When H4SnNBr3 in R3 is calculated with PBEsol, the mean atomic volume is 20.9 Å³/atom. When B2 CoFe in Pm-3m is calculated with HSE06, the magnetic moment is 2.47 Bohr magnetons per atom. In experiments on it, the saturation moment per atom is 2.4 μB (nearly complete atomic order). We ran PBEsol+D3 on Au2ClF3 in C2 (C2 ordered phase, 50% dissimilar pairs) and found that its near-Fermi-level density of states (DOS, window half-width ≈ 0.4 eV) is 0.429 states/eV per atom. We ran PET-OMAD-S+D3(BJ) (machine-learned potential) on AuCd2InSe4 in I-42m and found that its lowest zone-center optical phonon frequency (negative if imaginary) is -26.31 cm⁻¹. When TaNbNi2Si2 in Pmn21 (at 16 GPa) is calculated with r²SCAN+SOC, the near-Fermi-level density of states (DOS, window half-width ≈ 0.4 eV) is 0.530 states/eV per atom. When CsZnInCl6 in P312 is calculated with optPBE-vdW, the mean atomic volume is 32.1 Å³/atom. We ran optPBE-vdW on the barium lanthanum oxide BaLa2O2 in I4/mmm ((110)-plane biaxial strain: +2%) and found that its calculated Eg is 0.00 eV. We ran r²SCAN+D3(BJ) on C2N4O4S3 in C2/c (at p = 4.5 GPa) (remark: without LO-TO splitting) and found that its highest-frequency Γ mode without LO–TO splitting is 1566 cm⁻¹.